First-principles data

compound; symmetry; method; remark; result
orthorhombic K2SnI4; Cmmm, #65; r2SCAN+rVV10; -; "electron density-of-states effective mass 1.9 m0; electron effective density of states (Nc) at 300 K 6.5e+19 cm^-3; energy distance from the lowest conduction band to the next 0.68 eV; hole effective mass 2.3 m0; density-of-states mass md* for holes 9.5 m0; valence band effective density of states Nv at 300 K 7.3e+20 cm^-3"
tetragonal Fe5Co2; I4/mmm, #139; r2SCAN meta-GGA; -; "PDOS(EF) of iron 3d orbitals per eV per atom of Fe 0.32; PDOS(EF) of cobalt 3d orbitals per eV per atom of Co 0.13"
C12H16Cl2N2O; P-1; r2SCAN+rVV10; -; "N 2p orbital occupancy per atom 2.9; N 2p-band center vs. VBM (occupied states) -6.39 eV; Cl 3p orbital occupancy per atom 5.7; Cl 3p-band center vs. VBM (occupied states) -0.37 eV"
orthorhombic BaLa2In2S7; Pbam, #55; r2SCAN meta-GGA; -; enthalpy of formation -1.83 eV per atom
hexagonal SrZn3Al2; P6/mmm, #191; r2SCAN meta-GGA; -; "abs(CQ) for Zn 4.00 MHz; frequency of the uppermost Zn NQR line 1.13 MHz; Vzz(Al) -1.71 ×10²¹ V/m²; η of the EFG at Al 0.00; abs(CQ) for Al 6.06 MHz; frequency of the uppermost Al NQR line 1.82 MHz"
tetragonal La2IrPt3Al4; P-4m2, #115; r2SCAN meta-GGA; -; "lightness (L*) 78; CIELAB red-green coordinate a* 0.00; color parameter b* 3; C* 3"
(H3O)2KAlF6; Pa-3; r2SCAN meta-GGA; -; "Vzz(K) 0.63 ×10²¹ V/m²; η of the EFG at K 0.00; abs(CQ) for K 0.914 MHz; frequency of the uppermost K NQR line 0.457 MHz; Vzz(Al) 0.127 ×10²¹ V/m²; η of the EFG at Al 0.00"
GdMoO5; P21/c; r2SCAN meta-GGA; -; mean local plus induced spin moment per Gd atom 7 μB
BaInAs; Pnma; r2SCAN+rVV10; -; "mean atoms-in-molecules (AIM) charge on Ba 1.31 e; mean atoms-in-molecules (AIM) charge on In 0.08 e; mean atoms-in-molecules (AIM) charge on As -1.39 e"
cubic Ta15W; Pm-3m, #221; r2SCAN meta-GGA; metallic, and in good metals electrons carry most of the heat; "bulk-to-shear modulus ratio 3.06; longitudinal wave velocity 4.21 km/s; shear sound velocity 2.01 km/s; Debye velocity 2.26 km/s; T_Debye 257 K; minimum lattice contribution to the thermal conductivity 0.67 W/(m K)"
monoclinic Ba3PtSn3; C2/m, #12; r2SCAN meta-GGA; -; "nearest-neighbour Pt–Sn distance 2.71 angstrom; NN Sn–Sn separation 2.99 angstrom; nearest-neighbour Ba–Sn distance 3.51 angstrom"
monoclinic Pb(NH3)2Br2; C2/m, #12; r2SCAN shifted to the HSE06 gap + spin-orbit coupling; -; "direct absorption edge (α = 1 μm⁻¹) 3.78 eV; calculated excess of the optical onset over the energy gap 0.24 eV; direct absorption edge (α = 10 μm⁻¹) 3.94 eV; coefficient of direct absorption for 589 nm light 0.00 per μm; limiting efficiency of a 0.5-micrometre-thick solar cell based on the direct absorption spectrum 0.3 %"
hexagonal Ta2RhAl3; P63/mmc, #194; r2SCAN meta-GGA; -; "DOS at the Fermi level (SOC included) 0.55 per eV per atom; E_coh with spin-orbit coupling 5.80 eV per atom"
monoclinic Sc(OH)2Cl; P21/m, #11; r2SCAN+rVV10; -; average electron effective mass 2.80 m0
Ag2ScSn3Se6; C2/m; r2SCAN meta-GGA; -; "average Bader volume of Ag 20.0 Å^3; average Bader volume of Sc 11.2 Å^3; average Bader volume of Sn 22.4 Å^3; average Bader volume of Se 28.8 Å^3"
SrTiSn3; P63/mmc; r2SCAN meta-GGA; -; product of resistivity and electron mean free path along the least favourable axis 43.7 ×10⁻¹⁶ Ω m²